{"compound": "BaMgAgGa", "space_group": "R3m", "system": "+1.2% uniaxial strain along [0001]", "method": "r²SCAN", "average strain perpendicular to the loading direction [%]": -0.168}